Computed values

hydroxylated alpha-Al<sub>2</sub>O<sub>3</sub> (0001) surface with 15.3 bridging OH groups per square nanometre, reaction O-H* + (O)2AlMe* → (O)3Al* + CH4 (later ligand exchange; following O-H* + AlMe3 → O-AlMe2* + CH4 and then O-H* + O-AlMe2* → (O)2AlMe* + CH4; the grafted Al is bonded to two O and one OH of the surface), 1.37 nm² surface cell | r2SCAN+rVV10 (remark: this method missed its lab check on barriers) | activation barrier 1.04 eV | reverse barrier (from the adsorbed products) 1.10 eV
hydroxylated (101) face of α-cristobalite SiO<sub>2</sub> with 4.9 OH nm⁻² present as single silanols, band of the rock of CH3 bonded to N (mixed with the antisymmetric deformation of CH3 bonded to N; the highest in wavenumber of 3 such; one mode per cell) at the reacting site before the step O-Hf(C5H5)(NMe2)(OH)* + H2O → O-Hf(C5H5)(OH)2* + HNMe2 (earlier: HfCp(NMe2)3 binds at O-H and loses NMe2 as HNMe2, then H2O replaces the grafted group's NMe2 with OH, releasing HNMe2), cell area 1.6 nm² | r2SCAN+rVV10 | share of the named motion in the band 67 %
gas-phase ligand exchange between SiH<sub>2</sub>Br<sub>2</sub> and AlH<sub>3</sub> to form SiH<sub>3</sub>Br and AlH<sub>2</sub>Br | ωB97M-V//ωB97X-D3(BJ) (remark: not checked against measurements) | activation enthalpy at 298 K (from separated reactants, singlet path) 0.5 kJ/mol
wurtzite aluminum nitride, Mg<sub>Al</sub>-C<sub>N</sub> pair, charge -1, spin 1/2, about C3v symmetry, nucleus: C with 3 Al at 1.91 Å and 1 Mg at 2.16 Å, part of the defect and with the most spin | r2SCAN on HSE06 geometries (remark: in a test radical the isotropic part was over 25% off the all-electron value) | isotropic ¹³C hyperfine coupling a 75.4 MHz | axial ¹³C hyperfine coupling b (A∥ = a + 2b) 60.1 MHz
reaction Al(Cp)* → Al* + (Cp)* on Al/Ru-terminated RuAl(110) | harmonic transition-state theory on RPBE//rev-vdW-DF2 | log10 of the backward rate constant in s⁻¹ (300 °C, per site at unit coverages) 8.0 | log10 of the reaction probability per collision from the gas (300 °C) 0.0
β-Si3N4(0001) with 6.0 NH2 and 6.0 NH per nm², reaction N-H* + TaCl5 → N-TaCl4* + HCl (first ligand exchange), 1.50 nm² cell | HSE06-D3(BJ)//r2SCAN+rVV10 (remark: not checked against measurements) | adsorption energy before reaction (negative if bound) -1.77 eV
the reaction Ti(CH3CH(CH3)O)4* → Ti(CH3CH(CH3)O)3(CH3C(CH3)O)* + H* on Si-terminated C54-TiSi2(111) precovered with 2.8 CH3CH(CH3)O per nm², 1.82 nm² cell | optB88-vdW//rev-vdW-DF2 (remark: the same calculation in rev-vdW-DF2 missed its lab check on clean surfaces' barriers; the surface itself rearranges; the search may have missed a lower arrangement of the layer) | activation barrier from the adsorbed reactant 1.66 eV | energy of the transition state relative to the gas-phase reactant 0.27 eV
monoclinic HfO<sub>2</sub> with a fluorinated (001) face carrying bridging fluorine at an areal density of 7.6 nm⁻², F atom (bonded to Mo, and to Hf of the surface; one of 3 alike) of intact adsorbed MoF6, adsorbed at an areal density of 0.95/nm² | HSE06 ΔSCF on r2SCAN+rVV10 geometries (remark: its lab check passed, but had no case like this; one of several forms of this termination; the surface is metastable, as it has a lower form; partly dissociated, with a bond stretched by over 18%; at best metastable, as a reacted form is lower) | core-level F 1s binding energy (from the vacuum level of the adsorbate-free surface, calibrated to one measured line) 691.12 eV
a Si dangling bond (backed by two C and one N) with added F near the interface of nitrided SiO2 on 4H-SiC(11-20), 0.7 Å into the 4H-SiC from interface 2 | HISS (remark: one site in one model; shallow levels aren't counted; a lower structure may be missing) | stable charge across the gap of 4H-SiC 0.00 e
ordered Hf<sub>0.5</sub>Zr<sub>0.5</sub>O<sub>2</sub> (space group Pc), H<sub>i</sub>-Al<sub>Zr</sub> pair, net magnetization 1 μB (q = +1), 0 μB (q = 0) | DD-r2SCAN (remark: the same atoms are lower as another defect; the host itself traps this carrier about as well) | transition level above valence band (+1/0) 0.89 eV | transition level below conduction band (+1/0) 5.44 eV
RhCl(PF₃)₂* → Rh(PF₃)₂* + Cl* on Rh(211) precovered with 7.9 CH₃/nm², lateral cell area: 1.78 nm² | harmonic transition-state theory on r2SCAN+rVV10//rev-vdW-DF2 (remark: the same calculation in rev-vdW-DF2 missed its lab check on clean surfaces' barriers; the barrier may be too high, as the path starts above the reactants' lowest state; the saddle has no imaginary mode on a rigid slab; the layer rearranges into a higher form than its reference, and a lower one may exist; the search may have missed a lower arrangement of the layer; the slab's lower magnetic state isn't used; may be too fast, as any rise to the separated fragments isn't counted) | log10 of the reaction probability per collision from the gas (300 °C, if the layer doesn't block it) -0.1
clean GaN(10-10) slab, surface Ga atom (bonded to 3 N, and to N of the adsorbate; level with the adsorbate-free surface's top heavy atom; Ga-N 1.91 to 1.96 Å, Ga-adsorbate N 2.03 Å) beside the adsorbed product of the step NH3 → NH2* + H* (NH3 dissociates at a bond to H), adsorbed at an areal density of 1.01/nm² | r2SCAN on r2SCAN+rVV10 geometries (remark: the product may have lower forms) | Bader charge of Ga (ground state) 1.63 e | Bader charge of Ga (with the core hole, counting its charge) 1.92 e
cubic cadmium telluride, Cl<sub>Te</sub>, lowest-energy structure taken separately for each charge | hybrid DFT (HSE06) (remark: not checked against measurements) | change in formation energy at a hydrostatic volume change of -1.5% (charge +1, Fermi level at the valence band top) -1 meV | change in formation energy at -2% biaxial strain in the (001) plane in the most favourable orientation (charge +1, Fermi level at the valence band top) 48 meV | change in formation energy at +2% biaxial strain in the (001) plane in the most favourable orientation (charge +1, Fermi level at the valence band top) 82 meV
Si vacancy with 3 added H atoms near the Si<sub>3</sub>N<sub>4</sub>/Si(001) interface, at a depth of 1.2 Å in the Si from interface 1 | hybrid DFT (HSE06) (remark: one site in one model; its depth differs with its charge) | net spin moment (charge state +1) 0.00 μB
a-Zr<sub>2</sub>Al<sub>2</sub>O<sub>7</sub>, reaction Zr-O + HBr → Zr-Br + H-O of one molecule with one Zr-O bond, at a representative 2.19 Å Zr–O bond, with the attacked Zr coordinated by 7 O, and the leaving O by 1 Al and 3 Zr at 101°, 105° and 114° to that bond | rev-vdW-DF2 on r2SCAN+rVV10 geometries (remark: the same calculation in r2SCAN+rVV10 missed its lab check on reaction energies; a learned potential made the glass; other bonds change too; the search is unsure in glasses with a metal; the attacked bond doesn't fully break) | reaction energy (from the free gas and the empty glass, negative if favourable) 3.65 eV
the third transition state in the aqueous cleavage of the Ge-Ge bond of Ge(GeH3)(OH)F-GeH3 (a cluster model of germanium) by water, 3 further explicit waters, in pure water, associative path; at this point: H transfer | B3LYP-D4/C-PCM | Ge-Ge distance (bond to the leaving group) 4.304 Å | magnitude of the imaginary frequency 896 cm-1
amorphous InGaZnO4 with 6.9 OH per nm², band of the O-H stretch of weakly hydrogen-bonded OH bonded to Ga (one mode per cell) at the reacting site before the step O-H* + MoO2Cl2 → O-MoO2Cl* + HCl, 1.2 nm² cell | rev-vdW-DF2 (remark: one small patch, and a learned potential made the glass) | mean length of the stretching bonds 0.974 Å
amorphous Ga-Zn oxide (Ga:Zn = 1:1), H atom (of a hydroxyl; nearest O at 0.984 and 1.83 Å; its O has Ga at 1.85 Å (which has 4 O), Zn at 1.97 Å (4 O)) at interstitial H (charge +1; as a hydroxyl; nearest metals Ga at 2.4 Å, Zn at 2.5 Å, Ga at 2.6 Å, Zn at 3.1 Å and Zn at 3.1 Å) | LAK on r2SCAN geometries (remark: such values missed their lab check, which had only other elements; a learned potential made the glass; includes a lasting rearrangement of the glass) | quadrupole coupling C_Q of ²H 0.231 MHz | field-gradient asymmetry η 0.09
HCl-mediated Si–N bond cleavage in the Si(NH<sub>2</sub>)<sub>3</sub>-N(SiH<sub>3</sub>)<sub>2</sub> cluster model of SiN_x in water, extra explicit H2O: 3, etchant: 1 mol/L, preassociated, pathway: direct, no adduct | LC-ωPBE-D3(BJ)/SMD//B3LYP-D4 (remark: this method missed its lab check; another of the molecules may react from a side branch more easily; ωB97M-V's Si-N barriers are far below those from measured etch rates) | Gibbs energy barrier at 25 °C (largest rise from the reactants or any minimum reached first) 84.7 kJ/mol | log10 of the Eyring rate per bond in s⁻¹ (25 °C, 1 mol/L of preassociated etchant) -2.0
interstitial C at the (114)[1-10] symmetric tilt grain boundary in C11b WSi<sub>2</sub>, 1 solute atom per 0.82 nm² | RPBE (remark: not checked against measurements) | Rice-Wang change in the work of separation per solute atom (negative if embrittling) (solute left where the cleavage finds it) -1.49 eV
SiO2 on Si(001) (model 2), Si dangling bond (backed by three Si, a model of the Pb1 centre) near the interface, 1.1 Å into the Si from interface 2, total charge 0, reaction: Si• + H2O → Si-OH + H | r2SCAN+rVV10 + transition-state theory with a kT/h prefactor (remark: one path at one site in one model; the released atom ends up bonded, not free; not checked against measurements) | log10 of the zero-point-corrected forward rate per second (at 125 °C) 5.0 | log10 of the zero-point-corrected forward rate per second (at 400 °C) 8.5 | log10 of the zero-point-corrected reverse rate per second (at 125 °C) 4.9 | log10 of the zero-point-corrected reverse rate per second (at 400 °C) 8.4
a-In-Zn-O (cation ratio In:Zn = 1:3), O atom (bonded to 1 In and 3 Zn; 3.92 Å from the defect) at an O vacancy holding one H (charge -1; as H on metal; the missing O was bonded to 1 In and 3 Zn; nearest metals Zn at 1.3 Å, In at 2.0 Å, Zn at 2.1 Å, Zn at 2.3 Å and Zn at 3.1 Å) | LAK on r2SCAN geometries (remark: such values missed their lab check; a learned potential made the glass; it may ionize in a larger cell; metals trap two of the electrons, and in HSE06 such forms are almost never as stable as charge +1) | quadrupole coupling C_Q of ¹⁷O -2.17 MHz
BaTiO<sub>3</sub> (perovskite, 8 f.u. cell, 6 Ca in place of Ba, 6 Hf in place of Ti), one SQS, cell shape and volume relaxed to zero stress, space group Cc | r2SCAN+rVV10 (remark: not checked against measurements) | mean bond length of Ba 2.810 Å | shortest bond of Ba 2.585 Å | effective coordination number of Ba 9.9 | largest displacement of Ba from its ideal site 0.07 Å | mean bond length of Ca 2.473 Å | shortest bond of Ca 2.299 Å
SnSSe (S-Sn-Se from the bottom) on HfSe<sub>2</sub> bilayer in AbC BcA stacking, sites labeled bottom to top, uppercase for anions and lowercase for cations, strained to the same lattice parameter | rev-vdW-DF2 with spin-orbit coupling (remark: not checked against measurements; rough, as the gap is nearly or fully closed) | valence band maximum relative to the vacuum above (at Γ) -5.373 eV | share of the valence band maximum on layer 1 from the bottom 100 % | share of the valence band maximum on layer 2 from the bottom 0.00 % | conduction band minimum relative to the vacuum above (at M) -5.349 eV | share of the conduction band minimum on layer 1 from the bottom 12 % | share of the conduction band minimum on layer 2 from the bottom 88 %
zirconium monocarbide (space group Fm-3m), vacancy-assisted rhodium migration, replacing carbon, with a carbon-site vacancy as its partner | DFT (r2SCAN) | Bader charge of Rh (at the transition state) -1.08 e | magnetic moment of Rh (at the transition state) 0 μB | relaxation volume (at the transition state) 20.9 Å³ | shortest Rh-C distance (at the transition state) 2.06 Å | shortest Rh-Zr distance (at the transition state) 2.51 Å
amorphous In-Ga-Zn-O (In:Ga:Zn = 1:3:6), Ga atom (bonded to 4 O; 2.97 Å from the defect) at an O vacancy (charge +2; the missing O was bonded to 1 Ga and 3 Zn; nearest metals Zn at 2.0 Å, Zn at 2.0 Å, Ga at 2.2 Å, Zn at 2.8 Å and Ga at 3.0 Å) | LAK on r2SCAN geometries (remark: such values missed their lab check; a learned potential made the glass; includes a lasting rearrangement of the glass) | quadrupole coupling C_Q of ⁷¹Ga 5.6 MHz
otherwise H-covered Ge(110), band of the bend of GeH bonded to three Ge (4 modes per cell) at the reacting site after the step B2H6(g) → BH3* + BH3(g) (at two bonded surface atoms (bare Ge and bare Ge)), 1.4 nm² cell | r2SCAN+rVV10 (remark: not checked against measurements; the product may have lower forms) | infrared intensity (per cell, field normal to the surface) 1.7 km/mol
gaseous ZrCl(OH)3, name: chlorotrihydroxozirconium | binary-encounter-Bethe (BEB) theory on G0W0 levels//ωB97X-D3(BJ) (remark: not checked against measurements) | total electron-impact ionization cross section at 100 eV 13.9 Å² | total electron-impact ionization cross section at 200 eV 11.5 Å² | total electron-impact ionization cross section at 500 eV 6.93 Å² | total electron-impact ionization cross section at 1000 eV 4.25 Å²
isolated Ti adatom at the B-type step (triangular microfacet) on Ru(0001) | DFT-PBEsol (remark: the same calculation in r2SCAN+rVV10 missed its lab check on metal adatoms) | adsorption energy at the step's foot, from the free atom (negative if bound) -7.105 eV
C<sub>2</sub>H<sub>6</sub>* on rutile TiO<sub>2</sub>(110) chlorinated with 2.6 on-top and 2.6 bridging Cl per nm², coverage 0.87 × 10¹⁴ cm⁻², molecular state | r2SCAN+rVV10 (remark: not checked against measurements; depends on the slab's thickness) | adsorption energy (negative if bound) -0.50 eV
F elimination from adsorbed ZrF<sub>4</sub> to adsorbed ZrF<sub>3</sub> on Si-terminated ZrSi<sub>2</sub>(021) (lattice axes c < a < b) | optB88-vdW//rev-vdW-DF2 (remark: the same calculation in rev-vdW-DF2 missed its lab check; an earlier saddle may be higher; only an estimate, as no saddle converged) | activation barrier from the adsorbed reactant 0.49 eV | energy of the transition state relative to the gas-phase reactant -0.76 eV
W(110) + 0.5 ML O (2×1, 3-fold hollow) + 14.2 Cl(ads) per nm², 1.13 nm² surface cell | r2SCAN+rVV10 (remark: a rebuilt layer, which a real surface needn't reach; from a provisional projection) | mean Cl-W ICOHP (added Cl bonded to 1 W) -5.18 eV | mean Cl-W bond order ICOBI (added Cl bonded to 1 W) 0.93